Calculated properties

BEEF-vdW run on NbAg4 intermetallic (I4/m) finished: softest optical mode frequency at q = 0 (negative if unstable) = 104.3 cm^-1
r²SCAN run on TiMg2GeO6 (C2/m) finished: softest optical mode frequency at q = 0 (negative if unstable) = -97.34 cm^-1, average high-frequency dielectric constant = 4.412, direction-averaged n(0) = 2.100
r²SCAN run on SrCrF6 (P312), on the lattice of SrMoF6 finished: softest optical mode frequency at q = 0 (negative if unstable) = 58.74 cm^-1
HSE run on titanium monoselenide (P63/mmc), uniaxial [0001] strain of -0.5% finished: softest optical mode frequency at q = 0 (negative if unstable) = 178.3 cm^-1